Calculated properties

DFT-r2SCAN run on ZrO2 in Pca21, (100) surface, 10.4 Å film finished: EA = 3.64 eV; vs experiment: ZrO2 (phase not stated): electron affinity 2.4 eV
HSE06@PBE run on elemental silicon (110) surface, 7.7 Å film, hydrogen-capped finished: EA = 3.26 eV
PBE0@PBE run on cubic Cs3AlF6 in Fm-3m, (110) surface, 6.5 Å film finished: EA = 0.86 eV
DFT-PBE run on rhombohedral ordered InP0.5Sb0.5 (11-20) surface in R3m, 6.6 Å film finished: EA = 4.52 eV
revPBE run on orthorhombic IrSbTe (100) surface in Pca21, 6.4 Å film finished: EA = 4.35 eV
WC run on rhombohedral PbBaSSe (11-20) surface in R3m, 9.0 Å film finished: EA = 1.86 eV
DFT-PBE run on hexagonal Ca4Sb2Se (11-20) surface in P-6m2, 7.4 Å film finished: EA = 2.48 eV
PBE+D4 run on B2 muriate of potash (110) surface, 13.6 Å film finished: EA = 1.33 eV; vs experiment: KCl (Fm-3m): electron affinity 0.38 eV (single crystal, additively coloured crystal with K colloids, 300-450 C, assuming metal work function 2.2 eV, electronic conductivity temperature dependence)
HSE06@PBE run on Ag2GeS3 in Cmc21, (100) surface, 17.5 Å film finished: EA = 4.41 eV
HSE06@PBE run on MgPb3I8 in P2/m, sheet, 2 layers finished: EA = 3.35 eV
MS2 run on rhombohedral WSSe in R3m, two-dimensional (2D) nanosheet, 2 layers (remark: doubtful) finished: EA = 4.78 eV
DFT-HSE06 run on InAlN2 in P3m1, (11-20) surface, 10.0 Å film finished: EA = 3.95 eV
DFT (LDA) run on hexagonal ordered In0.5Ga0.5Se in P63mc, two-dimensional (2D) nanosheet, 4 layers (remark: doubtful) finished: EA = 4.77 eV
DFT-PBEsol run on Zr2Hf2Se5S3, two-dimensional (2D) nanosheet finished: EA = 5.19 eV
DFT-PBEsol run on trigonal ZnMgSSe (11-20) surface in P3m1, 4.0 Å film finished: EA = 3.27 eV
DFT (LDA) run on Al4GeO8 in C2/m, (001) surface, 15.1 Å film finished: EA = 4.77 eV
DFT-HSE06 run on tetragonal AlGaSc2N4 (110) surface in P4/mmm, 10.8 Å film finished: EA = 2.86 eV
PBE+D3 run on ilmenite-type ZnSnO3 in R-3, (0001) surface, 9.4 Å film finished: EA = 4.53 eV
DFT (LDA) run on trigonal ordered Ga0.5Al0.5N (11-20) surface in P3m1, 6.3 Å film finished: EA = 3.88 eV
DFT-PBE run on rhombohedral ordered Ge0.25Si0.75 (11-20) surface in R3m, 5.8 Å film, hydrogen-capped finished: EA = 3.19 eV
r2SCAN+D4 run on CuPt-ordered In0.5Ga0.5As (11-20) surface, 6.2 Å film finished: EA = 4.57 eV
DFT (LDA) run on monoclinic BiSbTe3 in P2/m, two-dimensional (2D) nanosheet, 1 layer finished: EA = 4.52 eV
DFT-r2SCAN run on diantimony triselenide, two-dimensional (2D) nanosheet finished: EA = 4.63 eV
DFT-PBE run on monoclinic Ca4PAsI2 (010) surface in C2/m, 10.9 Å film finished: EA = 2.55 eV